{"compound": "BN", "space_group": "F-43m", "system": "Co on B's site, charge 0, spin 1, about Cs symmetry, nucleus: Co with 4 N at 1.77 to 1.79 Å, part of the defect and with the most spin", "method": "r2SCAN on HSE06 geometries", "net spin on the atom (in its Voronoi cell) [electrons]": 1.529}
{"compound": "m-HfO2", "system": "F(O)–In(Hf) center, charge +1, spin 1/2, on the O site with 3 Hf at a mean 2.08 Å, about C1 symmetry, nucleus: F with 2 Hf at 2.13 to 2.15 Å and 1 In at 2.38 Å, part of the defect, 2.8 Å from the atom with the most spin", "method": "PBEsol on HSE06 geometries", "net spin on the atom (in its Voronoi cell) [electrons]": 0.001}
{"compound": "4H-SiC", "space_group": "P63mc, hexagonal", "system": "Ti(Si)–H(i) center, 4H polytype, charge 0, spin 1/2, on the quasi-cubic site of Si, about Cs symmetry, nucleus: Si with 4 C at 1.83 to 1.90 Å, 3.16 Å from the atom with the most spin, mean of 2 alike", "method": "r2SCAN on HSE06 geometries", "remark": "this charge is never the stable one", "net spin on the atom (in its Voronoi cell) [electrons]": 0.004}
{"compound": "Si-I", "system": "Se(Si)–Se(Si) center, charge +1, spin 1/2, about D3d symmetry, nucleus: Si with 4 Si at 2.35 to 2.36 Å, 4.41 Å from the atom with the most spin, mean of 6 alike", "method": "r2SCAN on HSE06 geometries", "remark": "probably depends on the cell's size; sensitive to the k-mesh", "net spin on the atom (in its Voronoi cell) [electrons]": 0.002}